{"compound": "bare monoclinic ZrO2(-111)", "system": "surface Zr atom (bonded to 6 O, and to O and C of the adsorbate; 0.9 Å below the adsorbate-free surface's top heavy atom) beside intact adsorbed CO2, coverage 0.75 per nm²", "method": "HSE06 ΔSCF on r2SCAN+rVV10 geometries", "remark": "its lab check passed, but had no case like this; its calibration, in a metal, may not carry over; less sure for a transition metal in a compound", "core-level Zr 3d5/2 binding energy (from the vacuum level of the adsorbate-free surface, calibrated to one measured line) [eV]": 187.03}